compound; symmetry; functional; shear modulus [GPa]; Young's modulus [GPa]
P4S3I2; No. 62; r2SCAN+rVV10; 8; 19
CsHf4Nb4Si8Sb4Te4; No. 65; r2SCAN+rVV10; 44; 107